Calculated properties

## Ta₃NbAs₄Se₄ [#5]
PBEsol+DMFT results
largest screened d-shell local moment in the paramagnetic phase: 0.106 Bohr magnetons
largest instantaneous d-shell moment m_inst: 1.688 Bohr magnetons
ratio of the quasiparticle effective mass to the band mass: 1.026

## Mg₅Y [#155], neutral carbon interstitial defect (Cᵢ), 24-atom cell
r2SCAN results
density of states N(E) averaged over approximately EF ± 0.4 eV: 0.536 states/eV per atom

## InGa₇P₈ [#160], nitrogen incorporated on the phosphorus sublattice (N_P) (site 8 of 8), 1 in 24
HSE06 results
a: 3.872 Å
c-axis length: 76.07 Å
mean dopant-site bond length (CN = 4): 2.062 Å
ΔV/V (per-atom volumes): -2.202 %

## NiCu₄, (110) slab, about 8 Å thick ({210} on the underlying cubic axes), with Ir for the outermost Cu
r2SCAN results
calculated band-gap energy: 0.00 eV

## NaPSe3 [C2/m], (110) surface, 12.0 Å film
PBEsol results
electron affinity: 4.02 eV

## YAl₆ [#125]
optB88-vdW results
density of states N(E) averaged over approximately EF ± 0.4 eV: 0.282 states/eV per atom

## MgCd2Se3 [P-3m1], (10-10) surface, 3.4 Å film
HSEsol results
VBM depth below vacuum: 5.80 eV

## CaIn₂Bi [#123], neutral calcium self-interstitial (Caᵢ), 32-atom cell, from the pure elements
PBEsol results
remark: doubtful
defect formation energy: 0.63 eV

## NiCo₂Se₄ [#141], phosphorus incorporated on the selenium sublattice (P_Se), 1 in 16
PBEsol results
density of states N(E) averaged over approximately EF ± 0.4 eV: 0.538 states/eV per atom

## AuCoF₆, rhodium incorporated on the cobalt sublattice (Rh_Co) in a sheet, 1 in 4
PBEsol results
VBM depth below vacuum: 7.63 eV

## Ba₂LaCu₅S₆ [#12], antimony incorporated on the sulfur sublattice (Sb_S) (3-fold site), 1 in 12
r2SCAN results
energy of substitution: 2.39 eV

## Pt₅Al [#189], neutral hydrogen interstitial defect (Hᵢ), 36-atom cell
r2SCAN results
density of states N(E) averaged over approximately EF ± 0.4 eV: 0.844 states/eV per atom